First-principles data

(101) CoFe2B2 surface [P4/mbm], d_slab = 5.0 Å; r2SCAN meta-GGA (remark: doubtful); work function Φ: 4.4 eV
(100) MoV surface [Pmmn], d_slab = 9.2 Å; r2SCAN meta-GGA; work function Φ: 4.1 eV
(001) Sn2CuSr surface [Cmcm], d_slab = 4.5 Å; DFT (PBEsol); work function Φ: 3.8 eV
(010) Pd3La3Ge surface [Imm2], d_slab = 6.5 Å; r2SCAN meta-GGA; work function Φ: 3.1 eV
(001) pyrite-type lithium superoxide surface, d_slab = 12.0 Å; DFT (PBEsol); work function Φ: 5.1 eV
(010) CoTiSi surface [P21/m], d_slab = 3.6 Å; DFT (PBEsol); work function Φ: 3.9 eV
AlCuCa, thin (100)-oriented layer, film thickness ~14 Å, plane indexed on the ordered lattice; DFT (PBEsol); work function Φ: 3.9 eV
(001) PtV2 surface [Fmmm], d_slab = 11.7 Å; HSE06 hybrid DFT; work function Φ: 4.6 eV
(001) Sn2AuLi2 surface [I41/amd], d_slab = 19.6 Å; r²SCAN+SOC; work function Φ: 3.9 eV
(100) Pt4Rh4Mo surface [I4/mmm], d_slab = 8.2 Å; r2SCAN meta-GGA; work function Φ: 5.2 eV
(11-20) InZn2Ba4 surface [R-3m], d_slab = 8.6 Å; r²SCAN+SOC; work function Φ: 2.5 eV
(010) InLa2Ge surface [Amm2], d_slab = 6.9 Å; r2SCAN meta-GGA (remark: doubtful: the cell's symmetry or starting geometry may have kept it from a lower structure); work function Φ: 3.2 eV
(100) ordered Ta0.125Nb0.875 surface [I4/mmm], d_slab = 11.6 Å; WC; work function Φ: 4.3 eV
(10-10) Pt2ScLaGe2 surface [P-3m1], d_slab = 7.6 Å; r2SCAN meta-GGA; work function Φ: 4.6 eV
Ir3Ge [I4/mcm], (101) surface, 8.8 Å film; r²SCAN+SOC; work function Φ: 5.0 eV
(001) Sc3Se2S surface [Immm], d_slab = 11.4 Å; r2SCAN meta-GGA; work function Φ: 3.1 eV